DFT results

DFT (r2SCAN) run on CoAs2O6 in P-31m, (10-11) surface plane, 12.1 Å film (remark: not the ground state) finished: net spin moment = 0.33 μ_B/atom
DFT (r2SCAN) run on SrAg6Sn2 in P4/mmm, neutral Sn vacancy (V_Sn), 36-atom cell finished: near-Fermi-level density of states (DOS, window half-width ≈ 0.4 eV) = 0.327 states/eV per atom
DFT (PBEsol) run on SrCuIn3 in I4mm finished: elastic stiffness constant C33 = 79.42 GPa, elastic stiffness constant C44 = 31.43 GPa, Hill-averaged Poisson ratio = 0.288, longitudinal sound speed in the polycrystalline material = 3.622 km/s, S-wave velocity of the polycrystalline material = 1.978 km/s, Debye temperature from elastic constants = 227.2 K
DFT (r2SCAN) run on Cu5Al2 in R-3m, (0001) surface plane, 14.3 Å film finished: mean nearest-neighbour distance = 2.539 angstrom, distance between the top and bottom atomic planes of the slab = 12.21 angstrom, minimum nearest-neighbour distance = 2.529 angstrom
hybrid DFT (HSE06) run on TiNi3Zn2 in P-3m1 finished: ΔHf = -0.32 eV per atom
DFT (r2SCAN) run on MgYSc4 in P4/mmm finished: a-axis lattice constant = 3.393 angstrom, c-axis lattice parameter = 13.46 angstrom
rVV10 run on Y2NiSi2 in C2/m finished: calculated electronic band gap = 0.00 eV
DFT (r2SCAN) run on Ba4Mg4AlGa3 in I4mm finished: crystal density = 3.938 g/cm³, mean nearest-neighbour distance = 3.108 angstrom, a-axis lattice constant = 6.780 angstrom, c-axis lattice parameter = 16.19 angstrom, average distance from Ga to its 4 nearest neighbors = 2.880 angstrom, average distance from Al to its 4 nearest neighbors = 2.915 angstrom
hybrid DFT (HSE06) run on Nb3Al2C in P4_132, substitutional As on the Al site (As_Al), 1 in 8 (remark: doubtful: it includes the strain energy of another functional's geometry) finished: ΔE_sub = 0.85 eV
DFT (r2SCAN) run on Ti4InSnC2 in P-6m2, substitutional Mg on the In site (Mg_In), 1 in 4 finished: ΔE_sub = 0.72 eV
DFT (PBEsol) run on Ca2Cu3AlGe4 in P-4m2 finished: near-Fermi-level density of states (DOS, window half-width ≈ 0.4 eV) = 0.266 states/eV per atom
DFT (r2SCAN) run on Pd3Au4Bi in I4/mmm, neutral Pd vacancy (V_Pd) (next to 8 Au and 4 Bi), 32-atom cell finished: average displacement of first-nearest-neighbor atoms away from the defect site = -0.015 angstrom, largest displacement of a host atom = 0.052 angstrom
DD-RSH-CAM run on TeSeO4 in Cc finished: calculated width of the largest electronic gap close to EF = 5.164 eV, calculated occupied-unoccupied gap = 5.164 eV
r2SCAN+D3(BJ)-ATM run on Y2SnN in P63/mmc finished: near-Fermi-level density of states (DOS, window half-width ≈ 0.4 eV) = 0.325 states/eV per atom
MACE-MPA-0 (machine-learned potential) run on LaIr2SnSb in P4/nmm finished: mean atomic volume = 22.1 Å³/atom
r2SCAN+D3(BJ)-ATM run on Ga6NP4As in R3 finished: mh* (harmonic average over directions) = 0.376 mₑ
DFT (PBEsol) run on AgZn2BO4 in I-42m finished: compression modulus = 163 GPa
DFT (PBEsol) run on Ru2Co2NiAl5, thin film exposing the (11-20) face, about 8 Å thick (on the ordered crystal's own axes), with Si for the outermost Al finished: near-Fermi-level density of states (DOS, window half-width ≈ 0.2 eV) = 0.550 states/eV per atom, spin polarization around the Fermi energy = -2.16 %
rev-vdW-DF2 run on K3LaBr6 in R-3, (11-20) surface plane, 12.4 Å film finished: EA = 2.80 eV
hybrid DFT (HSE06) run on BaPbZr2O6 in Fm-3m finished: a-axis lattice constant = 8.341 angstrom, crystal density = 7.129 g/cm³, mean nearest-neighbour distance = 2.258 angstrom, average distance from Zr to its 6 nearest neighbors = 2.085 angstrom
DFT (PBEsol) run on Sr2MgBi2 in Cmc2_1 finished: mh* (harmonic average over directions) = 0.139 mₑ, G_VRH = 16.93 GPa, Hill-averaged Young's modulus = 42.43 GPa, Hill-averaged Poisson ratio = 0.253, longitudinal sound speed in the polycrystalline material = 2.942 km/s, S-wave velocity of the polycrystalline material = 1.692 km/s
hybrid DFT (HSE06) run on In3Ga5P2Sb6 in Pmm2, substitutional As on the P site (As_P) (next to 2 Ga and 2 In), 1 in 4 finished: calculated width of the largest electronic gap close to EF = 0.374 eV, calculated occupied-unoccupied gap = 0.374 eV
DFT (r2SCAN) run on Rb2Ni3S4 in Fmmm, neutral S vacancy (V_S), 36-atom cell finished: calculated width of the largest electronic gap close to EF = 0.897 eV, calculated occupied-unoccupied gap = 0.897 eV
DFT (r2SCAN) run on Ta3MoW2Al2 in I4mm finished: S-wave velocity of the polycrystalline material = 2.490 km/s, Debye temperature from elastic constants = 326.5 K
r2SCAN+SOC run on YOs2Si2 in I4/mmm, neutral Si vacancy (V_Si), 25-atom cell finished: near-Fermi-level density of states (DOS, window half-width ≈ 0.4 eV) = 0.565 states/eV per atom
DFT (r2SCAN) run on SrLaAu3 in Cmcm, (001) surface plane, 9.1 Å film finished: near-Fermi-level density of states (DOS, window half-width ≈ 0.2 eV) = 0.639 states/eV per atom
TM run on Sr3Al2MoO9 in P-3m1, neutral Sr vacancy (V_Sr) (site 2 of 2), 45-atom cell, from the pure elements (remark: doubtful: it includes the strain energy of another functional's geometry) finished: formation energy E_f = 8.31 eV
DFT (PBEsol) run on Sc6PAs5 in C2/m finished: mean atomic volume = 19.5 Å³/atom
SevenNet-0 (machine-learned potential) run on Cs2SbOF5 in I4mm finished: mean atomic volume = 23.3 Å³/atom
DFT (r2SCAN) run on LaCuRhGe2 in I-4m2 finished: a-axis lattice constant = 4.259 angstrom, c-axis lattice parameter = 10.22 angstrom, crystal density = 8.074 g/cm³, mean nearest-neighbour distance = 2.632 angstrom, minimum nearest-neighbour distance = 2.470 angstrom
r2SCAN-L run on Si7C5Ge2 in Imm2, neutral Si interstitial, 28-atom cell finished: near-Fermi-level density of states (DOS, window half-width ≈ 0.4 eV) = 0.119 states/eV per atom
hybrid DFT (HSE06) run on Ti2NbRu6Al3 in C2/m, neutral Al vacancy (V_Al) (site 2 of 2), 24-atom cell, from the pure elements (remark: doubtful: it includes the strain energy of another functional's geometry) finished: formation energy E_f = 5.95 eV